Computed values

| crystal | symmetry | case | functional | remark | computed band gap [eV] | experiment |
|---|---|---|---|---|---|---|
| CuAl | P4/mmm | - | rSCAN | - | 0.0 | CuAl (body-centered orthorhombic): band gap 0 eV (metallic, no gap) |
| InGeSb | Cm | - | HSE06 hybrid DFT | - | 0.0 | - |
| CsK2In2I5 | C2/m | - | DD-r2SCANH | - | 3.6 | - |
| Ga$_{2}$SiTe | I$\bar{4}$2d | +2% strain along the [001] axis, no transverse cell relaxation | mTASK | - | 1.6 | - |
| Ta$_{3}$Mo | Immm | - | r2SCAN meta-GGA | - | 0.0 | - |
| Y$_{2}$ScGaN$_{4}$ | Pmmm | at the lattice parameters of Y$_{2}$ScInN$_{4}$ | LAK | - | 1.0 | - |
| KZnP | P6$_{3}$/mmc | - | DFT-LDA | - | 0.8 | - |
| Be5Pt | F-43m | +2.25% shear strain between [001] and [110] | rMGGAC | - | 0.0 | - |
| ScZnGa$_{5}$ | P4/mmm | at the lattice parameters of YZnGa$_{5}$ | HSE06 hybrid DFT | - | 0.0 | - |
| Sc$_{2}$InN | C2/m | - | HSE06 hybrid DFT | - | 0.0 | - |
| LuSc3Zn2In2 | I4mm | - | GGA-PBEsol | - | 0.0 | - |
| MgMo2Pt3 | P4/mmm | - | HSE06 hybrid DFT | - | 0.0 | - |
| MoRh5 | P-62m | - | HSE06 hybrid DFT | - | 0.0 | - |
| trigonal BaSi$_{2}$ | P$\bar{3}$m1 | -2.4% strain along the [11$\bar{2}$0] axis, no transverse cell relaxation | r2SCAN meta-GGA | - | 0.0 | unstrained BaSi2 (orthorhombic, BaSi2 type, Pnma): band gap 1.3 eV (300 K, indirect; one of two listed values) |
| BrCl | Cmcm | +0.5% biaxial strain in the (100) plane | PBEsol+D4 | doubtful: it relaxed to a cell whose proportions differ from the given one's by over 8% | 1.7 | - |
| BaMg2S3 | Immm | - | HSE06 hybrid DFT | - | 2.9 | - |
| GaAl$_{2}$PAs$_{2}$ | I$\bar{4}$m2 | +3.6% (001) biaxial strain, out-of-plane dimension fixed | HSE06 hybrid DFT | - | 1.8 | - |
| CsRbSrS$_{2}$O$_{8}$ | R3m | at the lattice parameters of CsRbSrSe$_{2}$O$_{8}$ | HSE06 hybrid DFT | - | 7.1 | - |
| HgB$_{2}$Si$_{8}$N$_{8}$ | P$\bar{3}$m1 | - | r2SCAN+D3(BJ)-ATM | - | 0.0 | - |
| HfSi$_{3}$C$_{4}$ | P$\bar{4}$m2 | at the lattice parameters of TiSi$_{3}$C$_{4}$ | r2SCAN meta-GGA | - | 0.8 | - |
| HfRhNiSn | F$\bar{4}$3m | - | DFT-LDA | - | 0.0 | - |
| TaNb$_{2}$N | Cmmm | at the lattice parameters of TaCr$_{2}$N | MS1 | - | 0.0 | - |
| Ca$_{3}$ZnAl$_{3}$Ga$_{2}$ | P$\bar{6}$2m | at the lattice parameters of Ca$_{3}$ZnAl$_{3}$Sn$_{2}$ | r2SCAN meta-GGA | - | 0.0 | - |
| MgCdGe$_{2}$As$_{4}$ | I$\bar{4}$ | pressurized to 1 GPa | vdW-DF2 | - | 0.0 | - |
| Y$_{3}$PSe$_{2}$ | C2/m | - | GGA-PBEsol | - | 0.0 | - |
| TiRh$_{3}$ | Pm$\bar{3}$m | +3% uniaxial strain parallel to [001] | r2SCAN meta-GGA | - | 0.0 | unstrained TiRh3 (Pm-3m): band gap 0 eV (a metal, no gap) |
| ScGaAl$_{2}$N$_{4}$ | Cm | - | LC-ωPBE | - | 9.8 | - |
| KYSSe | R3m | - | r2SCAN meta-GGA | - | 2.5 | - |
| Ba$_{2}$BiSbO$_{6}$ | R$\bar{3}$ | - | optB88-vdW | - | 1.9 | - |
| AlIn6GaN8 | P3m1 | on the lattice of ScIn6GaN8 | r2SCAN meta-GGA | - | 0.3 | - |
| Er$_{3}$InO | Pm$\bar{3}$m | - | r2SCAN meta-GGA | - | 0.0 | - |
| Te$_{4}$As$_{3}$PI$_{4}$ | P3m1 | +1.6% uniaxial strain parallel to [1$\bar{1}$00] | ωB97X | - | 4.8 | - |